First-principles data

compound; symmetry; case; theory; remark; result
Ti4CN; Pmma; 2 + 2 superlattice; CHGNet 0.3.0 (machine-learned potential); -; volume 13 Å³/atom
Pd3Pt4Fe; I4/mmm; -; MACE-MPA-0 (machine-learned potential); -; formation energy -0.1 eV/atom
YCoFeSiGe; Pmn21; 2 + 2 superlattice; GGA-PBEsol; -; density of states within about 0.4 eV of the Fermi level 0.664 states/eV per atom
AuAlZn; P4/mmm; 2 + 2 superlattice; GGA-PBEsol; -; formation energy -0.3 eV/atom
NpO2F2; -; sheet, two layers, parallel, O over F; rev-vdW-DF2; doubtful; work function 7.3 eV
Pd2LaSbP; P4/nmm; -; HISS+SOC; -; density of states within about 0.4 eV of the Fermi level 0.278 states/eV per atom
SiS2; -; free-standing 2D crystal, two layers, parallel, S over a deeper S; HSE06+D3; -; calculated band gap 2.3 eV
Al2IrCoBe8; P-4m2; 2 + 2 superlattice; M08-SO; -; median energy of the optical transitions 6.182 eV
Bi2CaO4; C2/m; -; GGA-PBEsol; -; "onset of strong absorption (10 per μm) 3.338 eV; reflectance at 589 nm 19.45 %; refractive index at 589 nm 2.578; extinction coefficient at 589 nm 0.008; refractive index at 193 nm 2.272; extinction coefficient at 193 nm 1.654"
Zn2Sn2Ge2P2BiAs; P1; 1 + 1 superlattice; GGA-PBEsol; -; formation energy 0.0 eV/atom
MnCrAs2; Pmn21; -; GGA-PBEsol; -; "lattice constant a 3.244 Å; lattice constant b 5.562 Å; lattice constant c 6.110 Å; density 7.736 g/cm³; mean distance to the nearest neighbour 2.358 Å; mean distance from As to its 8 nearest neighbours 2.547 Å"
CoRuMo; P63/mmc; -; r²SCAN; -; volume 13 Å³/atom